DFT results

aqueous Ge(OH)3-H + H2O reaction (Ge-H cleavage), microsolvated by 3 additional waters, in pure water, associative channel by r2SCAN-D4/SMD//B3LYP-D4 (remark: this method missed its lab check; in ωB97M-V/SMD it lies below a neighboring minimum, so is no barrier from that side) => Gibbs energy change at 25 °C on going from the separated reactants to transition state 1 (Ge-O formation accompanied by 2 H transfers) 55.4 kJ mol⁻¹
OH⁻-induced rupture of the Ge–Ge bond in the model germanium cluster GeH2(GeH3)-GeH3 in water with N(CH3)4⁺ present, with 3 extra waters treated explicitly, 1 mol L⁻¹ preassembled etchant, direct pathway involving no adduct by ωB97M-V/SMD//B3LYP-D4 (remark: this method missed its lab check; no saddle was found, so a constrained structure stands in for it) => ΔG(TS1) vs. separated reactants (Ge-O forms, Ge-Ge breaks, H transfer, 25 °C) 81.0 kJ mol⁻¹
the aqueous oxidation of the In-N bond of InCl2(H2O)-NH2 (a cluster model of InN) by H2O2, 3 further explicit waters, etchant at 1 mol/L, multistep oxidation by r2SCAN-D4/SMD//B3LYP-D4 (remark: this method missed its lab check; no saddle was found, so a constrained structure stands in for it; includes the metal's uptake of water; the metal may hold too few waters) => Gibbs free energy change at 25 °C from the separated reactants to transition state 1 (In-O bond-forming step) 31.5 kJ mol⁻¹
neutral Si–N hydrolysis of Si(OH)3-NHSiF3 (Si3N4 cluster model) in water, microsolvated by 3 additional waters, in pure water, associative channel by r2SCAN-D4/SMD//B3LYP-D4 (remark: this method missed its lab check; in ωB97M-V/SMD it lies below a neighboring minimum, so is no barrier from that side) => Gibbs energy change at 25 °C on going from the separated reactants to transition state 1 (Si-O formation accompanied by 2 H transfers) 65.6 kJ mol⁻¹
the aqueous oxidation of the Si-Si bond of SiH2(OH)-Si(SiH3)2GeH3 (a cluster model of SiGe) by H2O2, 3 further explicit waters, etchant at 1 mol/L, multistep oxidation by PBE0-D3(BJ)/SMD//B3LYP-D4 (remark: this method missed its lab check; in ωB97M-V/SMD it lies below a neighboring minimum, so is no barrier from that side) => relative Gibbs energy of TS1 (Si-O bond forming and H transfer, 25 °C, separated reactants taken as zero) 64.5 kJ mol⁻¹, free energy of the hydrogen-transfer transition state TS2 with respect to the isolated reactants at 25 °C 69.4 kJ mol⁻¹
the aqueous cleavage of the Si-O bond of SiF3-OSiH3 (a cluster model of SiO2) by OH⁻ with N(CH3)4⁺, 3 further explicit waters, etchant at 1 mol/L, its parts already together, associative path by ωB97M-V/SMD//B3LYP-D4 (remark: this method missed its lab check; no saddle was found, so a constrained structure stands in for it; in ωB97M-V/SMD it lies below a neighboring minimum, so is no barrier from that side) => relative Gibbs energy of TS1 (Si-O bond forming and H transfer, 25 °C, separated reactants taken as zero) 26.9 kJ mol⁻¹
aqueous cleavage of the Hf-N bond of Hf(NH2)3-NHHf(NH2)3 (a cluster model of a nitrogen-rich nitride of Hf) by HCl, extra explicit H2O: 3, etchant: 1 mol/L, preassociated, pathway: metal binds incoming ligand first by LC-ωPBE-D3(BJ)/SMD//B3LYP-D4 (remark: this method missed its lab check; the vibrations don't confirm a saddle; includes the metal's uptake of water; the metal may hold too few waters; forms with a further bridge, which can be much lower, were left out) => Gibbs free energy change at 25 °C from the separated reactants to transition state 1 (Hf-Cl bond-forming step) -434.6 kJ mol⁻¹
Si-N bond scission by aqueous H3PO4 in Si(NHSiH3)2(OH)-NHSiH3 (a model cluster for Si3N4), 1 M etchant, 3 more waters treated explicitly, associative channel by ωB97M-V/C-PCM//B3LYP-D4 (remark: this method missed its lab check; the vibrations don't confirm a saddle) => Gibbs free energy change at 25 °C from the separated reactants to transition state 1 (Si-O bond-forming step) 47.1 kJ mol⁻¹
Si(OSiH3)3–OH + H3O⁺(aq) (Si–O acid hydrolysis, SiO2 cluster model), 1 M etchant, 3 more waters treated explicitly, associative channel by LC-ωPBE-D3(BJ)/SMD//B3LYP-D4 (remark: this method missed its lab check; in ωB97M-V/SMD it lies below a neighboring minimum, so is no barrier from that side; probably too high, as the hydronium must stay beside the bond) => Gibbs free energy change at 25 °C from the separated reactants to transition state 1 (Si-O bond-forming step) 73.5 kJ mol⁻¹
Hf–O bond-breaking step in the wet etching of HfO2 (modeled by the Hf(OH)3-OHf(OH)3 cluster) by aqueous HO2⁻ with retention of the etchant's O–O bond, with 3 extra explicit water molecules and 1 M etchant, route where the new group first attaches to the metal by LC-ωPBE-D3(BJ)/SMD//B3LYP-D4 (remark: this method missed its lab check; in ωB97M-V/SMD it lies below a neighboring minimum, so is no barrier from that side; includes the metal's uptake of water; the metal may hold too few waters; forms with a further bridge, which can be much lower, were left out) => Gibbs free energy change at 25 °C from the separated reactants to transition state 1 (Hf-O bond-forming step) -111.7 kJ mol⁻¹, free energy of the hydrogen-transfer transition state TS2 with respect to the isolated reactants at 25 °C -146.3 kJ mol⁻¹
aqueous SiF3-OGe(OH)3 + H3PO4 reaction (Si–O cleavage, SiGe oxide cluster model), 1 M etchant, 3 more waters treated explicitly, associative channel by PBE0-D3(BJ)/SMD//B3LYP-D4 (remark: this method missed its lab check; in ωB97M-V/SMD it lies below a neighboring minimum, so is no barrier from that side) => Gibbs free energy change at 25 °C from the separated reactants to transition state 1 (Si-O bond-forming step) 14.2 kJ mol⁻¹, ΔG(TS4) vs. separated reactants (H transfer, 25 °C) 29.0 kJ mol⁻¹
HF-mediated Ge–Si bond scission in the SiGe model cluster Ge(SiH3)(OH)2-SiH3 in water, 1 M etchant, 3 more waters treated explicitly, associative channel by PBE0-D3(BJ)/SMD//B3LYP-D4 (remark: this method missed its lab check; in ωB97M-V/SMD it lies below a neighboring minimum, so is no barrier from that side) => Gibbs energy change at 25 °C on going from the separated reactants to transition state 1 (Ge-F formation accompanied by 2 H transfers) 42.9 kJ mol⁻¹, Gibbs free energy of TS3 (2 H transfers) relative to the separated reactants at 25 °C 131.1 kJ mol⁻¹
H2SO4-mediated Si–O bond scission in the SiO2 model cluster Si(OH)3-OSiH3 in water, 3 additional explicit water molecules, 1 M preassociated etchant, associative pathway by ωB97M-V/SMD//B3LYP-D4 (remark: this method missed its lab check; in ωB97M-V/SMD it lies below a neighboring minimum, so is no barrier from that side) => Gibbs energy change at 25 °C on going from the separated reactants to transition state 1 (Si-O formation accompanied by 2 H transfers) 59.5 kJ mol⁻¹
aqueous-phase oxidation of SiH(SiH3)2-GeH3 (a model cluster for SiGe) with H2O2 at the Si-Ge bond, 1 M etchant, +3 explicit H2O, multi-step oxidation by ωB97M-V/SMD//B3LYP-D4 (remark: this method missed its lab check; in ωB97M-V/SMD it lies below a neighboring minimum, so is no barrier from that side) => Gibbs energy change at 25 °C on going from the separated reactants to transition state 1 (Si-O formation accompanied by 2 H transfers) 102.6 kJ mol⁻¹
wet-etch step in which aqueous OH⁻ breaks the Si-Ge bond of the SiGe cluster model SiHF2-GeH3, 1 M etchant, 3 more waters treated explicitly, associative channel by LC-ωPBE-D3(BJ)/SMD//B3LYP-D4 (remark: this method missed its lab check; no saddle was found, so a constrained structure stands in for it) => relative Gibbs energy of TS1 (Si-O bond forming and H transfer, 25 °C, separated reactants taken as zero) 41.8 kJ mol⁻¹
aqueous reaction of H2O2 with GeH2F-GeH3 (a model cluster for germanium) that oxidizes the Ge–Ge bond, 1 M etchant, +3 explicit H2O, multi-step oxidation by r2SCAN-D4/SMD//B3LYP-D4 (remark: this method missed its lab check; in ωB97M-V/SMD it lies below a neighboring minimum, so is no barrier from that side) => Gibbs energy change at 25 °C on going from the separated reactants to transition state 1 (Ge-O formation accompanied by 2 H transfers) 49.2 kJ mol⁻¹
aqueous cleavage of the Si-Cl bond of Si(SiH3)3-Cl (a cluster model of silicon after a halogen's etch) by HO2⁻ (keeping its O-O bond), 1 M etchant, 3 more waters treated explicitly, associative channel by LC-ωPBE-D3(BJ)/SMD//B3LYP-D4 (remark: this method missed its lab check; no saddle was found, so a constrained structure stands in for it; in ωB97M-V/SMD it lies below a neighboring minimum, so is no barrier from that side) => Gibbs free energy change at 25 °C from the separated reactants to transition state 1 (Si-O bond-forming step) 25.9 kJ mol⁻¹
wet-etch step in which aqueous HF2⁻ breaks the Ge-Si bond of the SiGe cluster model GeHF2-SiH3, 1 M etchant, 3 more waters treated explicitly, associative channel by ωB97M-V/C-PCM//B3LYP-D4 (remark: this method missed its lab check; no saddle was found, so a constrained structure stands in for it) => relative Gibbs energy of TS1 (Ge-F bond forming and H transfer, 25 °C, separated reactants taken as zero) 33.4 kJ mol⁻¹
cleavage of the Ge–Ge bond in GeH(OH)2-GeH3 (Ge cluster model) by F⁻ in aqueous solution, 1 M etchant, 3 more waters treated explicitly, associative channel by ωB97M-V/SMD//B3LYP-D4 (remark: this method missed its lab check; in ωB97M-V/SMD it lies below a neighboring minimum, so is no barrier from that side) => Gibbs free energy change at 25 °C from the separated reactants to transition state 1 (Ge-F bond-forming step) 39.9 kJ mol⁻¹
aqueous-phase oxidation of In(OH)2(H2O)-PH2 (a model cluster for InP) with H2O2 at the In-P bond, 1 M etchant, +3 explicit H2O, multi-step oxidation by ωB97M-V/C-PCM//B3LYP-D4 (remark: this method missed its lab check; probably too high, as this functional overestimates saddles with a long O-O bond; includes the metal's uptake of water; the metal may hold too few waters) => Gibbs energy of the first transition state relative to the separated reactants (P-O forms, O-O breaks and 2 H transfers, 25 °C) 104.9 kJ/mol
H3PO4-mediated Si–O bond scission in the SiO2 model cluster Si(OSiH3)(OH)2-OSiH3 in water, 1 M etchant, 3 more waters treated explicitly, associative channel by r2SCAN-D4/SMD//B3LYP-D4 (remark: this method missed its lab check; in ωB97M-V/SMD it lies below a neighboring minimum, so is no barrier from that side) => relative Gibbs energy of TS1 (Si-O bond forming and H transfer, 25 °C, separated reactants taken as zero) 49.3 kJ mol⁻¹, Gibbs free energy of TS3 (Si-O bond cleavage) relative to the separated reactants at 25 °C 54.7 kJ mol⁻¹
the aqueous cleavage of the Si-O bond of Si(OH)2-O in the ring Si(OH)2O(Si(OH)2O) (a cluster model of strained SiO2) by H3PO4, 3 further explicit waters, etchant at 1 mol/L, associative path by ωB97M-V/C-PCM//B3LYP-D4 (remark: this method missed its lab check; in ωB97M-V/SMD it lies below a neighboring minimum, so is no barrier from that side; a structure keeps a stray imaginary mode) => Gibbs free energy change at 25 °C from the separated reactants to transition state 1 (Si-O bond-forming step) 8.7 kJ mol⁻¹
breaking of the In-O bond in [In(OH)3-OSi(OH)3]⁻ (a model cluster for indium silicate) by H3PO4 in aqueous solution, with 3 extra explicit water molecules and 1 M etchant, route where the new group first attaches to the metal by ωB97M-V/SMD//B3LYP-D4 (remark: this method missed its lab check; no saddle was found, so a constrained structure stands in for it; includes the metal's uptake of water; the metal may hold too few waters; forms with a further bridge, which can be much lower, were left out) => Gibbs free energy change at 25 °C from the separated reactants to transition state 1 (In-O bond-forming step) -31.5 kJ mol⁻¹
oxidation of the Si–Si bond in the silicon cluster model Si(SiH3)3-SiH3 by HO2⁻ in aqueous solution, 1 M etchant, +3 explicit H2O, multi-step oxidation by ωB97M-V/C-PCM//B3LYP-D4 (remark: this method missed its lab check) => Gibbs free energy change at 25 °C from the separated reactants to transition state 1 (Si-O bond-forming step) 31.7 kJ mol⁻¹, free energy of INT1 (bond still intact) relative to isolated reactants at 25 °C 12.6 kJ mol⁻¹, G(TS2) − G(separated reactants) for the Si–Si bond-breaking step at 25 °C 24.9 kJ mol⁻¹, G(INT2) − G(separated reactants) at 25 °C (bond cleaved, no new bond in its place) -0.5 kJ mol⁻¹, Gibbs energy of the third transition state relative to the separated reactants (Si-O forms, O-O breaks and H transfer, 25 °C) 31.0 kJ/mol, G(product complex) − G(separated reactants) at 25 °C -477.7 kJ mol⁻¹
the aqueous cleavage of the Ge-Si bond of GeH2(SiH3)-SiH3 (a cluster model of SiGe) by HO2⁻ (keeping its O-O bond), 3 further explicit waters, etchant at 1 mol/L, direct path with no adduct by r2SCAN-D4/SMD//B3LYP-D4 (remark: this method missed its lab check; no saddle was found, so a constrained structure stands in for it) => Gibbs free energy change from the isolated reactants to the first transition state, where the germanium–oxygen bond forms and the germanium–silicon bond breaks, at 25 °C 124.1 kJ mol⁻¹
neutral aqueous hydrolysis of Si(OH)3–OSi(OH)3 (a cluster mimicking SiO2) at the Si–O bond, microsolvated by 2 additional waters, in pure water, associative channel by ωB97M-V/SMD//B3LYP-D4 (remark: this method missed its lab check; in ωB97M-V/SMD it lies below a neighboring minimum, so is no barrier from that side) => Gibbs free energy change at 25 °C from the separated reactants to transition state 1 (Si-O bond-forming step) 53.7 kJ mol⁻¹, free energy of the hydrogen-transfer transition state TS2 with respect to the isolated reactants at 25 °C 81.5 kJ mol⁻¹
the aqueous oxidation of the Si-Ge bond of SiH(GeH3)(OH)-GeH3 (a cluster model of SiGe) by H2O2, 3 further explicit waters, etchant at 1 mol/L, multistep oxidation by LC-ωPBE-D3(BJ)/SMD//B3LYP-D4 (remark: this method missed its lab check; in ωB97M-V/SMD it lies below a neighboring minimum, so is no barrier from that side) => relative Gibbs energy of TS1 (Si-O bond forming and H transfer, 25 °C, separated reactants taken as zero) 75.8 kJ mol⁻¹, free energy of the hydrogen-transfer transition state TS2 with respect to the isolated reactants at 25 °C 81.5 kJ mol⁻¹
aqueous oxidation of the Si-Si bond of SiF-Si across the dimer of a nine-atom cage cut from Si(100) and capped with H (a cluster model of silicon) by H2O2, 1 M etchant, +3 explicit H2O, multi-step oxidation by ωB97M-V/C-PCM//B3LYP-D4 (remark: this method missed its lab check; in ωB97M-V/SMD it lies below a neighboring minimum, so is no barrier from that side) => relative Gibbs energy of TS1 (Si-O bond forming and H transfer, 25 °C, separated reactants taken as zero) 67.9 kJ mol⁻¹
reaction of HF2⁻(aq) with the low-k SiOCH model cluster SiF3-CH3 that cleaves the Si–C bond, 1 M etchant, 6 more waters treated explicitly, associative channel by PBE0-D3(BJ)/SMD//B3LYP-D4 (remark: this method missed its lab check; no saddle was found, so a constrained structure stands in for it) => relative Gibbs energy of TS1 (Si-F bond forming and H transfer, 25 °C, separated reactants taken as zero) 43.0 kJ mol⁻¹
reaction Si(SiH3)2F-SiH3 + HF2⁻ (Si-Si cleavage, aqueous, Si cluster model), 1 M etchant, 3 more waters treated explicitly, associative channel by PBE0-D3(BJ)/SMD//B3LYP-D4 (remark: this method missed its lab check; no saddle was found, so a constrained structure stands in for it) => Gibbs free energy change at 25 °C from the separated reactants to transition state 1 (Si-F bond-forming step) 45.4 kJ mol⁻¹
aqueous cleavage of the Si-H bond of Si(OH)-H on an edge of a ten-atom cage cut from silicon and capped with H, as on a (100) face (a cluster model of silicon) by water, microsolvated by 3 additional waters, in pure water, associative channel by r2SCAN-D4/SMD//B3LYP-D4 (remark: this method missed its lab check; in ωB97M-V/SMD it lies below a neighboring minimum, so is no barrier from that side) => Gibbs energy change at 25 °C on going from the separated reactants to transition state 1 (Si-O formation accompanied by 2 H transfers) 69.0 kJ mol⁻¹
F⁻ attack on a Ge(GeH3)(SiH3)(OH)-SiH3 cluster representing SiGe with Ge–Si bond rupture in aqueous medium, direct mechanism with no adduct intermediate, 3 additional explicit waters, etchant concentration 1 mol/L by r2SCAN-D4/SMD//B3LYP-D4 (remark: this method missed its lab check; no saddle was found, so a constrained structure stands in for it) => Gibbs free energy change from the isolated reactants to the first transition state, where the germanium–fluorine bond forms and the germanium–silicon bond breaks, at 25 °C 140.9 kJ mol⁻¹